Computed values

PET-OMat-S (machine-learned potential) predicts that LiInP in P-3m1 has a formation energy of -0.4 eV per atom.
AM05 gives ZrMoTi2Si4 in Pm a formation energy of -0.8 eV per atom.
LDA predicts that Ti4Si2CN in P-3m1 has a formation energy of -1.2 eV per atom.
LDA gives monoclinic In3YSb2Se6 in Cm (remark: doubtful: it includes the strain energy of another functional's geometry) a formation energy of -0.6 eV per atom.
LDA predicts that orthorhombic Ag2SnS2Te in Imm2 (remark: doubtful: it includes the strain energy of another functional's geometry) has a formation energy of -0.2 eV per atom.
r2SCAN+D3(BJ)-ATM predicts that rhombohedral CdSiS3 in R-3 (remark: doubtful: it includes the strain energy of another functional's geometry) has a formation energy of -0.7 eV per atom.
HSE06 predicts that SrAu2ZnSn in I-4m2 has a formation energy of -0.5 eV per atom.
PET-OMAD-S+D3(BJ) (machine-learned potential) predicts that NaLiIn2Te4 in I-4 has a formation energy of -0.5 eV per atom.
PBEsol gives BaLuO6I in P312 a formation energy of -2.0 eV per atom.
PBEsol predicts that triclinic RbCdSbBr3Cl3 in P1 has a formation energy of -1.2 eV per atom.
As measured, KF2H (tetragonal, I4/mcm) has a formation enthalpy of -930.9 kJ/mol (298 K). PET-MAD-S 1.6 (machine-learned potential) gives KF2H in P63/mmc a formation energy of -2.4 eV per atom.
WC gives cubic Sr2AlFeO6 in Fm-3m (remark: not the ground state; doubtful: it includes the strain energy of another functional's geometry) a formation energy of -2.5 eV per atom.
PBEsol predicts that monoclinic W2AlInO8 in Cm has a formation energy of -2.2 eV per atom.
PBEsol predicts that trigonal SrCaAu2Al2 in P-3m1 has a formation energy of -0.6 eV per atom.
PBEsol predicts that monoclinic CaCuF4 in P21/c has a formation energy of -2.7 eV per atom.
r2SCAN predicts that monoclinic Y3ZrTi2N6 in C2/m has a formation energy of -1.9 eV per atom.
Measurements on CrSi2 (P6222) find a formation enthalpy of -80 kJ/mol, or -0.276 eV/atom (298 K). r2SCAN+rVV10 predicts that hexagonal CrSi2 (remark: doubtful: it includes the strain energy of another functional's geometry) has a formation energy of -0.3 eV per atom.
WC predicts that tetragonal LaZnGa2 in P4/mmm has a formation energy of -0.4 eV per atom.
In experiments on CaO (Fm-3m), the formation enthalpy is -635.09 kJ/mol. OFR2 gives B2 CaO a formation energy of -2.6 eV per atom.
r2SCAN gives Cu2TlGaSe4 in I-42m a formation energy of -0.4 eV per atom.
OFR2 predicts that orthorhombic HfZrCo2Zn in Imm2 has a formation energy of -0.4 eV per atom.
In the lab, ZnSiAs2 (I-42d) shows a formation enthalpy of -92.9 kJ/mol. r2SCAN predicts that chalcopyrite ZnSiAs2 in I-42d has a formation energy of -0.3 eV per atom.
HSE06 predicts that orthorhombic MgZr3Zn2NiAl2 in Amm2 has a formation energy of -0.5 eV per atom.
PBEsol gives triclinic Li2ZnGeTe2Se2 in P1 a formation energy of -0.6 eV per atom.